Calculated properties

Zr6RuRh (I4/mmm, #139) | PET-OMat-S (machine-learned potential) | shear modulus (Hill average): 45.46 GPa | Young's modulus (Hill average): 120.2 GPa | elastic constant C11: 174.4 GPa | elastic constant C12: 100.3 GPa | elastic constant C13: 80.19 GPa | elastic constant C33: 152.9 GPa
BaCu2GeS4 (I-42m, #121) | rSCAN | energy of formation: -0.91 eV per atom
Cs2SCl4Br2 (I4/mmm, #139) | LDA | mean electron mass: 0.40 electron masses
Al2TeSe (P3m1) | SevenNet-0+D3(BJ) (machine-learned potential) | volume: 27.2 Å³ per atom
Ti3RuCoCu (I4/mmm, #139), I4/mmm configuration, 80% heteroatomic pairs | r²SCAN (remark: doubtful: it includes the strain energy of another functional's geometry) | energy relative to the P4mm order: -26.96 meV/atom
Sc3CoZn2 (P4/mmm, #123) | GGA-PBEsol | energy of formation: -0.38 eV per atom
Ge2SiN4 (I-42d, #122), +2% strain along [001], no Poisson relaxation | GGA-PBEsol | onset of strong absorption (10 per μm): 4.131 eV | reflectance at 589 nm: 17.91 % | refractive index at 589 nm: 2.467 | extinction coefficient at 589 nm: 0.000 | refractive index at 193 nm: 2.783 | extinction coefficient at 193 nm: 1.117
AlPS2Se2 (P1, #1) | GW (G0W0 from r2SCAN) | calculated smallest direct gap: 3.449 eV
Sc5RuAu4 (P4/mmm, #123) | SCAN+rVV10 | density of states within about 0.2 eV of the Fermi level: 0.585 states/eV per atom
GeCl3 (R-3, #148), under 1 GPa pressure | HSE06+D3 | change in volume: -12.14 %
In2AlNAs2 (P-3m1, #164) | r2SCAN+D3(BJ) | density of states within about 0.2 eV of the Fermi level: 0.310 states/eV per atom
MnPtPd2 (P4/mmm, #123) | r²SCAN | density of states within about 0.2 eV of the Fermi level: 0.822 states/eV per atom | spin polarisation near the Fermi level: -18.09 % | shear modulus (Hill average): 71.44 GPa | Young's modulus (Hill average): 189.4 GPa | elastic constant C11: 239.9 GPa | elastic constant C12: 147.9 GPa
Fe4Ni2GaGe (P-4m2) | GGA-PBEsol | net moment: 1.21 μB per atom
HfZrNi2Ge2 (Pmn21, #31) | GGA-PBEsol | volume: 15.1 Å³ per atom
In3Al2P5 (R3m) | PET-OMat-S (machine-learned potential) | elastic constant C44: 31.81 GPa | Poisson's ratio (Hill average): 0.272 | Vickers hardness (empirical estimate): 5.432 GPa | longitudinal speed of sound in a polycrystal: 5.487 km/s | transverse speed of sound in a polycrystal: 3.071 km/s | elastic Debye temperature: 352.4 K
NaLaZr2O6 (R3, #146) | SevenNet-0+D3(BJ) (machine-learned potential) | energy of formation: -3.22 eV per atom
Ta2SnTe6 (C2/m, #12) | HSE | density of states within about 0.2 eV of the Fermi level: 0.328 states/eV per atom
Fe2NiAl2B2 (Cmmm, #65) | GGA-PBEsol | volume: 9.7 Å³ per atom
BaPd5 (F-43m, #216) | r²SCAN | volume: 18.9 Å³ per atom
HfCo2Al5 (I4/mmm, #139) | PET-OMat-S (machine-learned potential) | energy of formation: -0.50 eV per atom
CoMnNi4 (Pm, #6), constrained to the CoPtNi4 lattice | HSE | calculated band gap: 0.00 eV
MgTiTe2 (P63/mmc, #194) | PBEsol+DMFT | largest lasting moment of a d shell in the paramagnet: 0.298 μB | largest instantaneous moment of a d shell: 1.766 μB
ZnN6 (C2) | PET-MAD-S 1.6+D3(BJ) (machine-learned potential) | energy of formation: 0.31 eV per atom [experiment: ZnN6 (phase not stated): formation enthalpy 52 kcal/mol (298.15 K)]
Ti2Co2Ag (P4/mbm, #127) | vdW-DF3-opt2 | density of states within about 0.2 eV of the Fermi level: 0.676 states/eV per atom
In3BN2As2 (Pmm2, #25) | HSE | density of states within about 0.2 eV of the Fermi level: 0.312 states/eV per atom
PbCdSe2 (P3m1) | GLLB-SC (remark: doubtful) | hole mass (harmonic mean over directions): 0.637 m_e
Ba2Sr2SnS5 (P1), P1 order with 50% unlike pairs | ωB97X | calculated band gap: 6.77 eV
BaLa2Fe (R-3m, #166) | r²SCAN | lowest optical phonon at the zone centre (negative if imaginary): -78.66 cm⁻¹
Pd5Cu (P4/mmm), on the lattice of Pd5Ag | GGA-PBEsol | density of states within about 0.2 eV of the Fermi level: 1.846 states/eV per atom
MoW3Se7Te (P3m1, #156) | rVV10 | calculated smallest direct gap: 1.075 eV
Pd2TeSeS2 (P1, #1), (001) in-plane biaxial strain of -0.5% | r²SCAN | volume: 23.0 Å³ per atom
Zr4In2AlGa (Cmmm), -1% biaxial strain in the (001) plane | r²SCAN (remark: doubtful: the average over energy may be far from the value at the Fermi level itself, and can even change the other way) | density of states within about 0.4 eV of the Fermi level: 0.603 states/eV per atom